First-principles data

Compound	Symmetry	System	Method	Distance from the Be atom to its nearest neighbour, N (charge 0) [Å]	Displacement of the Be atom from the lattice site (charge 0) [Å]
w-AlN	-	Be replacing Al	HSE06	1.71	0.42
GaAl7N8	Cm	Be on Al's site, an ordered alloy, on the 4b site with 4 N neighbours at a mean 1.89 Å	r2SCAN	1.70	0.40